Simulation summary

Calculations on Zn2In3AlO8 in R-3m with PBEsol yield a conduction-band effective mass of 0.22 m0.
With PBEsol, we obtain for SrBaZr$_{2}$O$_{6}$ in P4/mmm (+6.75% [001]/[100] shear strain) a conduction-band effective mass of 0.48 m0.
Calculations on CuGaSiO4 in Cc with optB88-vdW yield a conduction-band effective mass of 1.40 m0.
With PBEsol, we obtain for HfSi$_{3}$C$_{4}$ in P3m1 (at 6 GPa) a conduction-band effective mass of 0.41 m0.